Simulation summary

According to LDA (VWN), Sn3PbSe2Te2 (I4/mmm) (remark: doubtful: it includes the strain energy of another functional's geometry) has an energy of mixing from Pb2SeTe and Sn2SeTe in the P4/mmm structure of -2.720 meV/atom.